Formula & Symmetry & Case & Method & Remark & Result \\
\hline
Y3Ru2In & P4/mmm & - & r2SCAN & - & cell length a 3.468 angstrom; unit-cell parameter c 10.93 angstrom; calculated density 7.374 g/cm3; average nearest-neighbor distance 2.989 angstrom; smallest interatomic separation 2.917 angstrom \\
ordered PbS$_{0.5}$Se$_{0.5}$(110) surface & I4$_1$/amd & 4.2 Å film & LAK & doubtful: it includes the strain energy of another functional's geometry & surface energy γ 0.20 J/m2 \\
Zr$_3$S$_2$Te$_4$ & P3m1 & Nb$_{Zr}$ (site 2 of 3), 1 in 12 & r2SCAN+D3(BJ) & - & cell length a 3.849 angstrom; unit-cell parameter c 19.49 angstrom; average distance from the dopant site to its 6 nearest neighbors 2.828 angstrom; ΔV/V (per-atom volumes) -1.180 % \\
intermetallic Zr$_3$TiVAg & I4/mmm & - & PBEsol & doubtful & net magnetization 0.07 μB per atom \\